Simulation summary

According to r²SCAN molecular dynamics, the recoil ejection of SiHO from the surface of Si0.5Ge0.5(100)-(2×1) with one H per dimer atom plus 1.6 additional O per nm² (single trajectory, E_recoil = 10.34 eV, SiHO with its bridging ligands kicked collectively along the outward normal, 2 Si–Ge + 1 O–Si bonds to the surface, Si depth 1.36 Å below the top atom, cell area 1.22 nm², 0 K) has a magnetic moment within the SiHO's atomic spheres (at 8.19 fs) of 0.00 μB, a magnetic moment within the SiHO's atomic spheres (at 17.11 fs) of 0.00 μB, a magnetic moment within the SiHO's atomic spheres (at 29.11 fs) of 0.00 μB, a magnetic moment within the SiHO's atomic spheres (at 42.61 fs) of 0.05 μB, a magnetic moment within the SiHO's atomic spheres (at 57.61 fs) of 0.14 μB and a magnetic moment within the SiHO's atomic spheres (at 74.11 fs) of 0.32 μB.